First-principles data

Formula, Space group, Functional, Remark, Energy relative to the Amm2 structure [meV/atom]
rhombohedral TiBaO3, "R3m, No. 160", PBE, doubtful: it includes the strain energy of another functional's geometry, -0.97
BaSrZr2O6 (barium strontium zirconium oxide), "Cmmm, No. 65", MACE-MPA-0+D3(BJ) (machine-learned potential), -, -5.68